First-principles data

Crystal, Space group, Functional, Remark, Result
Au2PdSb6, P-31m, r2SCAN+rVV10, -, theoretical band gap E_g 0.00 eV
DyPm2Rb3Te6, C2/m, r2SCAN+rVV10, 4f levels left out, energy above the convex hull 1 meV per atom; ρ_calc 5.40 g/cm³; SOC-corrected formation energy -1.649 eV atom⁻¹
ZnPd3Ca4, I4/mcm, r2SCAN meta-GGA, -, reflectivity at 450 nm 46 %; reflectivity at 550 nm 57 %; reflectivity at 633 nm 63 %; reflectivity at 650 nm 64 %
SnHgSe, R3m, r2SCAN+rVV10, -, distance between the nearest tin and selenium atoms 2.70 Å; distance between the nearest mercury and selenium atoms 3.32 Å